Mg$_{4}$HfTiO$_{8}$ (C2/m), neutral H at an interstitial site, 28-atom supercell, elemental reference states
functional: r²SCAN
remark: doubtful
ΔE$_{f}$: 1.2 eV

NaSi$_{2}$ (P4$_{1}$32), neutral Na vacancy, Na-rich limit, 24-atom supercell
functional: PET-MAD-S 1.6+D3(BJ) (machine-learned potential)
ΔE$_{f}$: 2.0 eV

CdZnSSe (P3m1), neutral native S interstitial, 36-atom supercell, elemental reference states
functional: r²SCAN
remark: doubtful: it includes the strain energy of another functional's geometry
ΔE$_{f}$: 0.7 eV

C15 HfW$_{2}$, neutral W vacancy, W-rich limit, 24-atom supercell
functional: r2SCAN+rVV10
remark: doubtful: it includes the strain energy of another functional's geometry
ΔE$_{f}$: 4.4 eV

ordered Mg$_{0.5}$Zn$_{0.5}$O (Cm), neutral Zn vacancy, referenced to the elemental phases, 32 atoms per supercell, biaxial ε$_{∥}$ = +3% in (11$\bar{2}$0)
functional: SevenNet-0 (machine-learned potential)
ΔE$_{f}$: 5.3 eV

ordered Ge$_{0.25}$Si$_{0.75}$ (Amm2), neutral Si vacancy (next to 1 Ge and 3 Si), +0.75% biaxial (11$\bar{2}$0) strain, 32-atom supercell, Si-rich conditions
functional: SCAN
remark: doubtful: it includes the strain energy of another functional's geometry
ΔE$_{f}$: 2.9 eV

half-Heusler NiMnSb (F$\bar{4}$3m), neutral Mn antisite on the Ni site, 24-atom supercell, elemental reference states
functional: PBEsol
remark: doubtful
ΔE$_{f}$: 0.8 eV

Cs4LiFeBr8 (P4/mmm), neutral Br vacancy (next to 1 Li), 28-atom cell, from the pure elements
functional: WC
remark: doubtful: it includes the strain energy of another functional's geometry
ΔE$_{f}$: 0.4 eV

scheelite-type HfGeO$_{4}$, neutral Ge antisite on the Hf site, 24-atom supercell, elemental reference states
functional: PET-OMat-S (machine-learned potential)
ΔE$_{f}$: 8.1 eV

GeHf$_{5}$N$_{8}$ (Pm), neutral Hf vacancy (site 3 of 5), 28-atom supercell, elemental reference states
functional: r²SCAN
remark: doubtful: it includes the strain energy of another functional's geometry
ΔE$_{f}$: 10.5 eV

BaTiO$_{3}$ (Pm), neutral O vacancy (next to 2 Ti), referenced to the elemental phases, 30 atoms per supercell, biaxial ε$_{∥}$ = -1% in (001)
functional: WC
remark: doubtful: it includes the strain energy of another functional's geometry
ΔE$_{f}$: 5.7 eV

Ti$_{2}$CN (R$\bar{3}$m), neutral N antisite on the C site, 28-atom supercell, elemental reference states
functional: PBE
remark: doubtful: it includes the strain energy of another functional's geometry
ΔE$_{f}$: -1.7 eV